tetragonal Rh9TaSc2 (P4/mmm, tetragonal), neutral missing rhodium atom (v_Rh) (site 4 of 4), 48-atom cell, chemical potentials of the pure elements by r2SCAN+SOC (remark: doubtful: it includes the strain energy of another functional's geometry) -> energy of formation 2.50 eV
monoclinic Sn2Au3Ca2 (C2/m, monoclinic), neutral missing tin atom (v_Sn) (11-fold site), 42-atom cell, chemical potentials of the pure elements by r²SCAN -> energy of formation 2.26 eV
rhombohedral AuPdPt2Mg4 (R-3m, rhombohedral), neutral missing magnesium atom (v_Mg) (14-fold site), 32-atom cell, chemical potentials of the pure elements by HSE (remark: doubtful: it includes the strain energy of another functional's geometry) -> energy of formation 2.72 eV
tetragonal Ga6HfSc (P4/mmm, tetragonal), neutral missing gallium atom (v_Ga) (next to 8 Ga and 4 Hf), 32-atom cell, chemical potentials of the pure elements by HSE (remark: doubtful: it includes the strain energy of another functional's geometry) -> energy of formation 0.46 eV
tetragonal NiPdLaSb2 (P4/nmm, tetragonal), neutral antimony antisite on the palladium site (Sb_Pd), 30-atom cell, chemical potentials of the pure elements by HSE (remark: doubtful: it includes the strain energy of another functional's geometry) -> energy of formation 2.75 eV
monoclinic SnPb5S5Te (Cm, monoclinic), neutral lead self-interstitial (Pb_i), 36-atom cell, chemical potentials of the pure elements by rVV10 -> energy of formation 1.07 eV
tetragonal ordered In2.5Ga0.5S4 (I-4, tetragonal), neutral missing indium atom (v_In) (6-fold site), 28-atom cell, chemical potentials of the pure elements by r2SCAN+SOC (remark: doubtful: it includes the strain energy of another functional's geometry) -> energy of formation -0.38 eV
tetragonal Sn2Ir2Ca (P4/nmm, tetragonal), neutral iridium antisite on the tin site (Ir_Sn) (4-fold site), 30-atom cell, chemical potentials of the pure elements by HSE (remark: doubtful: it includes the strain energy of another functional's geometry) -> energy of formation 1.54 eV